With PET-OMat-S (machine-learned potential), we obtain for ZnSnO3 (C2/m) (+1% uniaxial strain along [010]) a volume per atom of 13 Å^3/atom. With GGA-PBEsol, we obtain for In2Ga2PSb3 (R3m) (remark: doubtful) a density of states within about 0.2 eV of the Fermi energy of 0.032 states/eV per atom. With HSE06@PBE, we obtain for AlYN2 (P3m1, no. 156) a theoretical smallest direct gap of 3.532 eV. Calculations on HfAl4C4 (P-3m1, no. 164) (at the lattice parameters of Al4TiC4) with RPBE yield a theoretical energy band gap of 0.0 eV. With optB88-vdW, we obtain for HfTe2 (P-3m1) (remark: without LO-TO splitting) a highest phonon wavenumber at q = 0 (without LO–TO splitting) of 174 cm^-1. Calculations on Pt3IrSi4 (Pm, no. 6) with CHGNet 0.3.0 (machine-learned potential) yield a volume per atom of 15 Å^3/atom. With GGA-PBEsol, we obtain for Sc4TiN4P (Cm) (-1.5% biaxial strain in the (100) plane) an a of 10.76 Å, a b of 3.135 Å, a c-axis length of 8.008 Å, a mass density of 4.413 g cm⁻³, an avg. NN distance rNN of 2.161 Å and a shortest center-to-vertex distance in the Sc coordination polyhedron of 2.125 Å. Calculations on Na4Br3Cl (Pm-3m) (+1% biaxial strain in the (001) plane) with HSE06@PBE yield a theoretical smallest direct gap of 5.501 eV. With PBE+D3, we obtain for AlGaP2 (P4/mmm) a formation energy per atom of -0.2 eV atom⁻¹. Calculations on NiAuB (Pmn2_1, no. 31) with r2SCAN meta-GGA yield a density of states within about 0.2 eV of the Fermi energy of 0.187 states/eV per atom. Calculations on Sr2MgReS6 (Fm-3m) with MACE-MPA-0 (machine-learned potential) yield a lowest ω_opt(Γ) (< 0 if imaginary) of -99.87 cm^-1. With SevenNet-l3i5 (machine-learned potential), we obtain for SnFe6LiGe3 (R3m, no. 160) (ε_biax = -2.4% in the (0001) plane, all other strains zero) a ΔE vs. the undeformed cell of 12.92 meV per atom and a mean in-plane normal stress in the tension-positive convention of -6.906 GPa.